Calculated properties

According to r2SCAN+rVV10//rev-vdW-DF2, the ring-opening step cyclo[C(CHC)CCCHCHCH]* -> CCHCHCHC(C)CHC* on the Ru(10-11) surface (remark: not checked against measurements) has a reaction energy (each species adsorbed separately) of -0.47 eV.
According to RPBE//rev-vdW-DF2, the reaction Cu(cyclo[CH2CH2CHCHCH2CHCHCH])(hfac)* → Cu(hfac)* + cyclo[CH2CH2CHCHCH2CHCHCH]* on Cu(111) (hfac: hexafluoroacetylacetonate) (remark: this method puts whole depositions too far uphill) has a reaction energy (each species adsorbed separately) of -0.65 eV.
At the RPBE//rev-vdW-DF2 level, the decomposition of surface-bound SiHOCH$_3$ to surface-bound CH$_3$O and SiH on silicon-terminated NbSi$_2$(10-12) (remark: not checked against measurements; the surface itself rearranges) shows a reaction energy (each species adsorbed separately) of -0.38 eV.
According to r2SCAN+rVV10//rev-vdW-DF2, the elementary step CH$_3$CH$_2$C(O)CHCHCHCH* + * → CH$_3$CHC(O)CHCHCHCH* + H* on Rh(111) (remark: not checked against measurements; the slab's lower magnetic state isn't used) has a reaction energy (each species adsorbed separately) of -0.58 eV.
According to optB88-vdW//rev-vdW-DF2, the loss of one H atom from adsorbed CH$_2$CHCHCH$_2$ to the N/Ti-terminated TiN(100) surface, leaving CH$_2$CHCHCH* and H* (remark: not checked against measurements) has a reaction energy (each species adsorbed separately) of 1.40 eV.
According to r2SCAN+rVV10, the etch step (*O)2Si(CH3)2 + HF(g) → (*O)SiF(CH3)2 + *OH (HF breaking the Si-O back bond) on amorphous SiO2 with 4.1 Si-CH3 per nm² (at the Si that starts bonded to O at 1.64, O at 1.65, C at 1.84 and C at 1.85 Å, whose 1.65 Å bond breaks, 1.45 nm² cell) (remark: not checked against measurements; may include the release of crowding strain; one patch of a glass that a learned potential made; one site of one small amorphous model) has a reaction energy (from the separated reactants to the product) of -0.34 eV.
At the optB88-vdW//rev-vdW-DF2 level, the reaction Ni(tmeda)* → Ni* + tmeda* on Ni/Si-terminated NiSi(111) (tmeda: tetramethylethylenediamine) (remark: this method puts whole depositions too far uphill) shows a reaction energy (each species adsorbed separately) of 0.45 eV.
At the rev-vdW-DF2 level, the elementary step OSiO* + * → SiO* + O* on Mo(110) (remark: not checked against measurements) shows a reaction energy (each species adsorbed separately) of -0.56 eV.
At the r2SCAN+rVV10//rev-vdW-DF2 level, CCHCHCCCHCC* → CCHCHCCCHC* + C* on Ir(211) (remark: not checked against measurements) shows a reaction energy (each species adsorbed separately) of -0.25 eV.
At the r2SCAN+rVV10 level, the etch step ClF3(g) → Cl (on 3 Ta) + 3 F (each on 3 Ta) (ClF3 breaking its Cl-F bond) on bare Ta(110) (1.23 nm² cell) (remark: not checked against measurements) shows a reaction energy (from the separated reactants to the product) of -16.26 eV.
According to optB88-vdW//rev-vdW-DF2, the reaction C2H5* → CH3* + CH2* on Al/Co-terminated CoAl(110) (remark: not checked against measurements) has a reaction energy (each species adsorbed separately) of 0.13 eV.
According to rev-vdW-DF2, the reaction Ru(Me-amd)(CO)* → Ru(CO)* + Me-amd* on Ru/Si-terminated CsCl-type RuSi(110) (Me-amd: N,N'-dimethylacetamidinate) (remark: this method puts whole depositions too far uphill) has a reaction energy (each species adsorbed separately) of 0.68 eV.
At the RPBE//rev-vdW-DF2 level, the reaction CH2CHNH2* → CHCHNH2* + H* on Si-terminated NiSi2(111) (remark: not checked against measurements) shows a reaction energy (each species adsorbed separately) of -0.06 eV.
According to rev-vdW-DF2, splitting of chemisorbed SiI$_3$N(CH$_3$)$_2$ into adsorbed SiI$_2$N(CH$_3$)$_2$ and an iodine adatom on Si-terminated C54-type TiSi$_2$(111) (remark: not checked against measurements) has a reaction energy (each species adsorbed separately) of -1.31 eV.
According to optB88-vdW//rev-vdW-DF2, the bond scission of adsorbed SiH$_3$SiH that gives SiH$_3$* and SiH* on Si-terminated MoSi$_2$(112) with the tetragonal crystal structure (remark: not checked against measurements; the surface itself rearranges) has a reaction energy (each species adsorbed separately) of -0.23 eV.
At the optB88-vdW//rev-vdW-DF2 level, the elementary step Al(CH$_3$)F$_2$* + * → Al(CH$_3$)F* + F* on Al$_3$Ta(110) with Al termination (remark: this method puts whole depositions too far uphill) shows a reaction energy (each species adsorbed separately) of 0.76 eV.